First-principles data

Formula & Case & Method & Remark & Lower bound on the uptake rate on Mo(110) relative to that on TiO$_{2}$ at 250 °C, as log10 & Upper bound for the uptake rate on Mo(110) relative to that on TiO$_{2}$, as log10, at 250 °C \\
\hline
bare Mo(110) versus amorphous TiO2 with 4.1 OH per nm² & initial uptake of MoO2Cl2 after the inhibitor ethanol (100 Pa; a layer with a one-molecule gap in each cell wherever it stays), precursor at 10 Pa & transition-state theory on rev-vdW-DF2//r²SCAN+rVV10 (no better than guessing on published processes) & this method missed its lab check on sticking probabilities; first steps on ideal surfaces, not a film's selectivity; one patch of a glass that a learned potential made; the limits are for a further step that takes 1 s or no time; this approach missed its lab check on selectivity; uptake on Mo(110) is rough & 0.0 & 5.2 \\